Formula, Symmetry, Case, Functional, DOS near E_F (about ±0.4 eV) [states/eV per atom]
Pt₄SSe₃Te₄, Pm, "neutral Se vacancy (site 2 of 3), 24 atoms per supercell", rev-vdW-DF2, 0.383
Zr2Ru12Si7, P-6, "Na substituting for Zr (18-fold site), 1 in 4", GGA-PBEsol, 0.843
Hf₄SiN₂, Cmcm, -, GGA-PBEsol, 0.371
Ta2CS2, -, sheet, r²SCAN, 0.254